Calculated properties

PBE0 predicts that CSi5 (No. 155) has a calculated electronic band gap of 1.58 eV.

DFT-LDA gives Na4In4As3P (P1) (remark: doubtful: the gap is so narrow that the bands may be crossed or inverted) a calculated electronic band gap of 0.12 eV.

PBEsol+DMFT gives TaNiCo4 (F-43m) a calculated electronic band gap of 0.00 eV.

AM05 predicts that AgBa4Li3Pd4Zn4 (No. 160) has a calculated electronic band gap of 0.00 eV.

HSE06+D3 predicts that C2H10N2OSe3W (No. 14) has a calculated electronic band gap of 2.87 eV.

AM05 gives Al7Ir5 (No. 156) a calculated electronic band gap of 0.00 eV.

DFT-LDA predicts that MnNNi2Pt (No. 123) (↑↑ spin arrangement) has a calculated electronic band gap of 0.00 eV.

HSEsol predicts that S6Sn2Zr (No. 163) has a calculated electronic band gap of 1.31 eV.